Simulation summary

compound  symmetry  functional  result
Al$_7$CaCu$_5$  Imm2, no. 44  r²SCAN  calculated bandgap 0.00 eV
CaGe$_2$Pd$_7$  I4/mmm, no. 139  r²SCAN  3d-projected local density of states at the Fermi level per eV per calcium atom 0.24; 4d-projected local density of states at the Fermi level per eV per palladium atom 0.19; 4s-projected local density of states at the Fermi level per eV per germanium atom 0.096; 4p-projected local density of states at the Fermi level per eV per germanium atom 0.42